Relaxed structures from a DFT study of the aqueous oxidation of the Ga-As bond of Ga(OH)2(H2O)-AsH2 (a cluster model of GaAs) by H2O2 with H3O⁺; 3 further explicit waters, its parts already together

They can include metastable forms and fragments. Learned potentials proposed many of the starting structures.

An intermediate (1 As, 1 Ga, 17 H and 9 O atoms, charge +1, singlet), relaxed in B3LYP-D4 in a continuum of water:
28
pbc="F F F"
O 0.961 1.495 0.257
Ga 1.326 -0.322 -0.382
O -0.486 -0.86 -0.941
O -0.156 2.856 -1.657
As 2.856 -0.375 -2.242
O 1.833 -0.525 2.36
O 1.395 -1.322 1.23
O -2.097 -0.82 1.152
O -1.189 0.665 -3.018
O -0.499 0.999 2.397
O -0.651 -2.873 2.063
H 0.54 2.071 -0.464
H -0.819 -0.339 -1.726
H 0.486 3.329 -2.208
H -0.527 2.148 -2.234
H 4.06 -0.161 -1.328
H 2.972 -1.895 -2.166
H 1.02 -0.013 2.588
H 0.152 -2.352 1.793
H -1.747 -1.651 1.575
H -1.177 -0.813 -0.213
H -1.232 0.431 2.055
H -2.129 0.709 -3.258
H -0.728 0.414 -3.835
H -0.887 1.61 3.041
H 0.357 1.493 1.056
H -3.059 -0.917 1.083
H -0.574 -2.984 3.022

An intermediate (1 As, 1 Ga, 17 H and 9 O atoms, charge +1, singlet), relaxed in B3LYP-D4 in a continuum of water:
28
pbc="F F F"
O 0.887 1.314 0.235
Ga 1.242 -0.479 -0.454
O -0.561 -1.075 -0.926
O -0.352 2.652 -1.646
As 2.863 -0.437 -2.238
O 2.7 -1.045 1.729
O 1.461 -1.508 1.122
O -2.334 -1.015 0.971
O -1.367 0.427 -2.985
O -0.313 1.544 2.543
O -0.464 -1.133 2.926
H 0.395 1.885 -0.438
H -0.921 -0.572 -1.711
H -0.78 1.935 -2.169
H -1.079 3.21 -1.33
H 2.42 -1.812 -2.733
H 1.873 0.289 -3.148
H 3.309 -1.781 1.54
H 0.3 -1.364 2.329
H -2.924 -1.783 0.943
H -1.269 -1.053 -0.195
H -0.383 0.61 2.861
H -0.891 0.222 -3.806
H -2.308 0.409 -3.222
H 0.256 1.995 3.185
H 0.418 1.4 1.129
H -1.778 -1.135 1.781
H -0.4 -1.7 3.708

The products' complex (1 As, 1 Ga, 17 H and 9 O atoms, charge +1, singlet), relaxed in B3LYP-D4 in a continuum of water:
28
pbc="F F F"
O 2.689 -0.266 1.82
Ga 1.094 0.094 0.98
O -0.247 1.256 1.536
O 0.29 -1.554 1.971
As 1.637 -2.139 -1.59
O -1.824 1.886 -0.5
O 0.666 -0.807 -0.675
O 1.944 1.569 -0.213
O -1.902 -0.705 -1.169
O -2.195 -2.023 1.222
O 0.312 2.403 -2.105
H 3.389 0.331 1.518
H -0.794 0.849 2.224
H -0.664 -1.762 1.727
H -1.284 1.714 0.328
H 2.135 -2.819 -0.318
H 2.887 -1.273 -1.691
H -2.543 2.485 -0.252
H -0.309 -0.82 -0.928
H 1.348 1.891 -0.96
H 2.215 2.361 0.279
H 0.323 -1.489 2.939
H -2.393 -2.964 1.1
H -2.052 0.266 -1.023
H -2.213 -1.63 0.318
H -2.246 -0.918 -2.05
H -0.55 2.28 -1.635
H 0.286 1.788 -2.854

An intermediate (1 As, 1 Ga, 17 H and 9 O atoms, charge +1, singlet), relaxed in B3LYP-D4 in a continuum of water:
28
pbc="F F F"
O 1.078 1.214 0.993
Ga 1.142 0.223 -0.598
O -0.599 -0.65 -0.851
O 0.425 1.862 -1.774
As 2.98 -0.496 -1.996
O 2.081 -0.94 2.092
O 1.492 -1.501 0.901
O -2.211 -0.637 1.206
O -1.651 0.595 -3.001
O -1.221 1.549 2.342
O -0.586 -2.699 1.94
H 1.566 2.048 0.913
H -1.091 -0.318 -1.647
H 1.126 2.211 -2.351
H -0.316 1.594 -2.371
H 3.322 0.933 -2.408
H 3.962 -0.48 -0.829
H 1.812 0.014 1.975
H 0.673 -1.979 1.261
H -3.167 -0.6 1.047
H -1.247 -0.635 -0.074
H -1.961 0.192 1.706
H -2.553 0.951 -2.963
H -1.561 0.201 -3.884
H -1.02 1.459 3.286
H -0.345 1.466 1.876
H -1.311 -2.061 1.739
H -0.821 -3.514 1.47
